First-principles data

Task: estimate the r2SCAN+rVV10 on rescaled rev-vdW-DF2 geometries result for subsurface B_i in MoSi<sub>2</sub>(112) (tetragonal, Si termination) (1.2 B atoms/nm², lowest-energy site 2.15–4.3 Å below the surface) (remark: the same calculation in rev-vdW-DF2 missed its lab check on pure metals).
Answer: absorption energy (B taken from gaseous BH3 minus 3/2 H2, negative if exothermic) -0.23 eV and energy relative to B on the surface -0.41 eV

Q: What does r2SCAN ΔSCF on r2SCAN+rVV10 geometries give for a C atom (in C8H8O2Ru; bonded to H, 2 C and Ru; one of 4 alike) of reacted tricarbonyl(1,3-cyclohexadiene)ruthenium (split into C8H8O2Ru (on Cu) and CO (on Cu)) on adsorbate-free Cu (111) facet (coverage 1.14 × 10¹⁴ cm⁻²) (remark: its lab check passed, but had no case like this; other products may be lower)?
A: The core-level C 1s binding energy (from the Fermi level, calibrated to one measured line) is 283.91 eV.

Task: estimate the binary-encounter-Bethe (BEB) theory on Hartree-Fock orbitals with an ωB97M-V threshold result for gaseous SbH2(OMe) (name: dihydrido(methoxo)antimony) (remark: not checked against measurements).
Answer: electron-impact ionization rate coefficient (Maxwellian electrons, kT = 2 eV) 2.6e-16 m³/s, electron-impact ionization rate coefficient (Maxwellian electrons, kT = 3 eV) 2.1e-15 m³/s, electron-impact ionization rate coefficient (Maxwellian electrons, kT = 5 eV) 1.3e-14 m³/s and electron-impact ionization rate coefficient (Maxwellian electrons, kT = 10 eV) 6.7e-14 m³/s

Q: What does PBE0-D3(BJ)//ωB97X-D3(BJ) give for the gas-phase dissociative ionization e⁻ + AsBr3 → AsBr2 + Br⁺ + 2 e⁻ (remark: not checked against measurements)?
A: The thermochemical threshold energy at 0 K is 14.32 eV.

Task: estimate the HSE06 on r2SCAN geometries result for interstitial H (charge 0; with a neutral H atom or a hole on O) in amorphous InGaZnO<sub>4</sub> with a low mass density of 4.75 g cm⁻³ (remark: not checked against measurements; a learned potential made the glass; such forms are almost never the stable ones; some sites aren't minima in HSE06; most sites ionize in HSE06).
Answer: standard deviation of the whole ESR pattern from In, Ga and H hyperfine splittings (mean over 7 sites) 34.1 mT, standard deviation of the whole ESR pattern from In, Ga and H hyperfine splittings (lowest of 7 sites) 15.5 mT, standard deviation of the whole ESR pattern from In, Ga and H hyperfine splittings (highest of 7 sites) 99.3 mT and scatter (1σ) of the standard deviation of the whole ESR pattern from In, Ga and H hyperfine splittings (over 7 sites) 29.9 mT

Task: estimate the harmonic transition-state theory on rev-vdW-DF2 result for the reaction N(CH3)2* → CH3NCH2* + H* on Al/Ir-terminated IrAl(110) (remark: this method missed its lab check on barriers).
Answer: log10 of the forward rate constant in s⁻¹ (200 °C) 9.7, log10 of the forward rate constant in s⁻¹ (300 °C) 10.3, log10 of the forward rate constant in s⁻¹ (400 °C) 10.7 and log10 of the backward rate constant in s⁻¹ (300 °C, per site at unit coverages) 4.4

Task: estimate the HSE06 on r2SCAN+rVV10 geometries result for (La_Hf, V_O) defect pair at the 180° domain wall parallel to (100) in the polar orthorhombic Pca2₁ phase of Hf<sub>0.5</sub>Zr<sub>0.5</sub>O<sub>2</sub> (wall retaining the tetragonal pattern and polar-layer alignment and moving with O kept inside its cation tetrahedron, layer-by-layer cation order along [001], q = +1, defect at reduced coordinates (0, 0, 0) and (0.25, -0.25, -0.25) of the nonpolar parent structure, 3-fold oxygen site, 51 Å² of wall per defect) (remark: not checked against measurements; depends on the cell's width).
Answer: barrier for the same area of wall without the defect 0.297 eV

Q: What does harmonic transition-state theory on rev-vdW-DF2 give for the TiI4* + SiH3* → TiI3* + SiH3I* step on the (0001) surface of Ti5Si3 with mixed Si/Ti termination (remark: this method missed its lab check on barriers; the program warned about an electronic state)?
A: The log10 of the forward rate constant in s⁻¹ (200 °C, per site at unit coverages) is 0.0, the log10 of the forward rate constant in s⁻¹ (300 °C, per site at unit coverages) is 2.1 and the log10 of the forward rate constant in s⁻¹ (400 °C, per site at unit coverages) is 3.6.

Q: What does rev-vdW-DF2//r2SCAN+rVV10 give for the reaction Ru(dmbd)(CO)3 → C9H9O3Ru* + H* (by C-H scission, on the surface's metal atoms; Ru(dmbd)(CO)3 = tricarbonyl(2,3-dimethylbutadiene)ruthenium) on 0.50 ML O/Mo(110) in the (2×1) phase (3-fold hollow sites) (1.12 nm² periodic slab model) (remark: r2SCAN+rVV10 missed its lab check on barriers)?
A: The transition-state energy (relative to the separated reactants) is -0.13 eV.

Q: What does r2SCAN ΔSCF on r2SCAN+rVV10 geometries give for a surface Hf atom (bonded to 5 O; 0.9 Å below the surface's top heavy atom; one of 4 alike) of bare m-HfO<sub>2</sub>(001) surface (remark: its lab check passed, but had no case like this; the surface is metastable, as it has a lower form; its calibration, in a metal, may not carry over; less sure for a transition metal in a compound)?
A: The core-level Hf 4f7/2 binding energy (from the vacuum level, calibrated to one measured line) is 22.14 eV.

Q: What does PBEsol give for N on O's site in MgO (space group Fm-3m) (charge +1, 2 unpaired electrons) (remark: sensitive to a small gap between the defect's levels)?
A: The stretching force constant between N and Mg (the 6 nearest Mg) is 2.4 eV/Å².

Q: What does HSE06 on r2SCAN+rVV10 geometries give for a stack of MoSe2, WSe2 and WSe2 (bottom to top) in AbA BcB CbC stacking (stacking sequence read from the bottom up, capital letters denote anions, lattice-matched by strain) (remark: not checked against measurements)?
A: The calculated band gap is 1.50 eV.

Task: estimate the r2SCAN+SOC result for Y11Ni4In9 (space group Cmmm) (r2SCAN structure, axes c < a < b).
Answer: mean Fermi velocity 3.82 ×10⁵ m/s

Task: estimate the r2SCAN result for Ge-site-doped SiGe (F-43m) with 7.3×10²⁰ P atoms per cm³ (3.12% of that sublattice) (ordered alloy phase, periodic dopants in the neutral charge state, undoped r2SCAN lattice vectors, spin-orbit effects omitted) (remark: the same calculation in HSE06 missed its lab check).
Answer: calculated change in the band gap on doping (between the host-like band edges) -0.011 eV

Q: What does CCSD(T)//ωB97X-D3(BJ) give for gaseous VH4 (name: vanadium tetrahydride) (remark: not checked against measurements)?
A: The vertical ionization energy is 9.18 eV, the vertical electron affinity is 2.16 eV and the adiabatic electron affinity is 2.44 eV.

Q: What does r2SCAN on r2SCAN+rVV10 geometries give for intact adsorbed BuNH2 on OH-terminated amorphous Al<sub>2</sub>O<sub>3</sub> (7.2 OH nm⁻²) (coverage 0.90 × 10¹⁴ cm⁻²) (remark: one small patch, and a learned potential made the glass; the surface is metastable, as it has a lower form)?
A: The shift of the vacuum level by the adsorbate (relative to the adsorbate-free surface) is -0.72 eV.

Task: estimate the LAK on r2SCAN geometries result for a Zn atom (bonded to 4 O at 1.88 to 2.19 Å) in amorphous InGaZnO_x (In/Ga/Zn molar ratio 1/4/1) (defect-free, melt-quenched sample 2) (remark: such values missed their lab check; a learned potential made the glass).
Answer: quadrupole coupling C_Q of ⁶⁷Zn 48.4 MHz

Task: estimate the G0W0 from r2SCAN + r2SCAN relaxation energies result for Ti<sub>Dy</sub> in C-type Dy<sub>2</sub>O<sub>3</sub> (at the 8a Wyckoff position with 6 O nearest neighbours, average distance 2.28 Å) (remark: less sure for a partly filled d or f shell; the host's gap may be too narrow; not converged with the cell's size; not checked against measurements).
Answer: transition level above valence band (+1/0) 3.89 eV

Q: What does HISS give for an O vacancy near the Al<sub>2</sub>O<sub>3</sub>/4H-SiC(0001) interface (0.5 Å into the amorphous Al2O3 from interface 2, the C face, (000-1), of 4H-SiC against Al2O3, at a site bonded to 1 Al + 1 C) (remark: one site in one model; a metastable level in HSE06; includes a wider rearrangement of the stack; the carrier is trapped on other atoms nearby; not converged with the cell's size; the same calculation in HSE06 missed its lab check)?
A: The transition level above valence band of 4H-SiC (0/-1) is 2.31 eV and the transition level above valence band of 4H-SiC (-1/-2) is 1.65 eV.

Q: What does r2SCAN+rVV10 give for Ca/Hf co-doped rocksalt AlN with 12.5% Ca and 12.5% Hf on the cation sites (zero pressure, one Al<sub>36</sub>Ca<sub>6</sub>Hf<sub>6</sub>N<sub>48</sub> SQS) (remark: not checked against measurements)?
A: The lattice constant a is 4.239 Å.

Q: What does DD-RSH-CAM give for Au<sub>Ga</sub> in α-Ga<sub>2</sub>O<sub>3</sub> (space group R-3c) (remark: spin-orbit coupling matters here, and is left out; less sure for a partly filled d or f shell; the host's gap may be too wide)?
A: The transition level above valence band (-1/-2) is 4.32 eV and the transition level below conduction band (-1/-2) is 1.59 eV.

Q: What does r2SCAN give for Ni migration by the vacancy mechanism in TaC (space group Fm-3m) (on C's site, paired with a vacancy of C) (remark: not checked against measurements)?
A: The solute-vacancy binding energy (positive if they attract) is 0.08 eV.

Task: estimate the r2SCAN+rVV10//rev-vdW-DF2 result for a (111)-oriented surface of Rh<sub>2</sub>Si (rhodium silicide) (space group Pnma) (outer planes as cut: Si/Si/Rh/Rh at depths of 0.0/0.2/0.8/1.0 Å, axes: 5.5 × 3.9 × 7.4 Å) (remark: not checked against measurements).
Answer: surface energy (at mid-range chemical potentials) 2.64 J/m2

Q: What does HSE06 on r2SCAN geometries give for an In atom (neighbours O at 2.11, 2.14, 2.25, 2.34, 2.38 and 2.41 Å; nearest metal Ga at 3.17 Å; 5.49 Å from the defect) at an O vacancy (charge +1; the missing O was bonded to 3 In and 1 Zn; nearest metals In at 2.2 Å, In at 2.2 Å, Zn at 2.7 Å, In at 2.8 Å and Zn at 3.7 Å) in amorphous InGaZnO_x (In/Ga/Zn molar ratio 10/1/1) (remark: a learned potential made the glass; this form is never the stable one in HSE06)?
A: The net s spin on the atom (in its PAW sphere) is 0.003 electrons, the net p spin on the atom (in its PAW sphere) is 0.000 electrons and the net d spin on the atom (in its PAW sphere) is 0.000 electrons.